Within r²SCAN, rhombohedral ZrHf3C2(0001) (space group R-3m, no. 166) is found to have a surface energy σ of 1.79 J/m^2.
monoclinic FeMnGe2(101) (space group P2_1, no. 4) was studied in r²SCAN, where its surface energy σ equals 1.02 J/m^2.
tetragonal Zr3Sr4O10(100) (space group I4/mmm, no. 139) was studied in r²SCAN, where its surface energy σ equals 1.10 J/m^2.
Within r²SCAN, tetragonal Pt3Co8(107) (space group I4/mmm, no. 139) (remark: perhaps lowered by a distortion) is found to have a surface energy σ of 2.05 J/m^2.
Within r2SCAN+rVV10, monoclinic AlGa2AsSe3(010) (space group Cm, no. 8) is found to have a surface energy σ of 0.63 J/m^2.
Within r²SCAN, the (101) surface of TaRhGe (space group Pnma) is found to have a surface energy σ of 2.39 J/m^2.
triclinic tetrachlorodiphosphine(11-1) (space group P-1, no. 2) was studied in r2SCAN+rVV10, where its surface energy σ equals 0.12 J/m^2.
Within r²SCAN, tetragonal Zn2GeS4(112) (space group I-4, no. 82) is found to have a surface energy σ of 0.57 J/m^2.
Within r²SCAN, tetragonal Co8Fe(301) (space group I4/mmm, no. 139) is found to have a surface energy σ of 2.52 J/m^2.
Within r²SCAN, the (110) surface of Ta2CoB2 (space group P4/mbm) is found to have a surface energy σ of 3.41 J/m^2.
orthorhombic CuYBaS3(130) (space group Cmcm, no. 63) was studied in r²SCAN, where its surface energy σ equals 0.50 J/m^2.
Within r2SCAN+rVV10, the (10-1) surface of Al11O15N (space group Cm) (remark: may be polar) is found to have a surface energy σ of 2.11 J/m^2.
Within r²SCAN, tetragonal RhCrTi2(102) (space group P4/mmm, no. 123) is found to have a surface energy σ of 2.30 J/m^2.
Within r2SCAN+rVV10, monoclinic Ca2C3(010) (space group C2/m, no. 12) is found to have a surface energy σ of 0.85 J/m^2.
The (100) surface of NdPt2In7 (space group I4/mmm) was studied in r2SCAN+rVV10, where its surface energy σ equals 1.16 J/m^2.
The (100) surface plane of sinoite (disilicon dinitride oxide) was studied in r2SCAN+rVV10, where its surface energy σ equals 2.89 J/m^2.
The (110) surface of LiCuIn2Se4 (space group I-4) was studied in r²SCAN, where its surface energy σ equals 0.79 J/m^2.
triclinic WZrO4(110) (space group P-1, no. 2) was studied in r²SCAN, where its surface energy σ equals 1.55 J/m^2.
tetragonal Ag2BaSiS4(101) (space group I-42m, no. 121) was studied in r²SCAN, where its surface energy σ equals 0.49 J/m^2.
tetragonal InAgBa2O4(101) (space group P4/mmm, no. 123) was studied in r²SCAN (remark: may be polar), where its surface energy σ equals 0.84 J/m^2.
monoclinic HfTl2S3(100) (space group P2_1/m, no. 11) was studied in r²SCAN, where its surface energy σ equals 0.13 J/m^2.
Within r²SCAN, monoclinic Cr3TlS5(20-1) (space group C2/m, no. 12) (remark: may be polar) is found to have a surface energy σ of 0.54 J/m^2.
orthorhombic Pt3Fe5(221) (space group Cmmm, no. 65) was studied in r²SCAN, where its surface energy σ equals 1.93 J/m^2.
Within r²SCAN, the (100) surface of HfSiO4 (space group I41/amd) is found to have a surface energy σ of 1.16 J/m^2.